the bcc Mo Σ3(110) twist GB with Ti solute (substituting for Mo, 1.19 solute atoms per nm²) was studied in r2SCAN + Landauer transport (remark: this method missed its lab check on pure metals' clean boundaries; the solute hardly binds there; the solute's site lies off the boundary plane; may not be converged), where its solute contribution to the specific grain boundary resistance equals 0.054 fΩ m², its area-normalized resistance equals 0.814 fΩ m², its electron reflection coefficient R (mean) equals 48.5 % and its Landauer conductance per unit cross-sectional area equals 0.5958 ×10¹⁵ S/m².